Crystal & Space group & Method & V$_{zz}$(Zr) [×10²¹ V/m²] & η of the EFG at Zr & Magnitude of C$_{Q}$(Zr) [MHz] & Frequency of the uppermost Zr NQR line [MHz] & V$_{zz}$(Cu) [×10²¹ V/m²] & η of the EFG at Cu \\
\hline
Zr$_{2}$Cu$_{2}$Zn$_{15}$ & R-3m, No. 166 & r2SCAN meta-GGA & -0.55 & 0.00 & 2.36 & 0.708 & -2.25 & 0.00 \\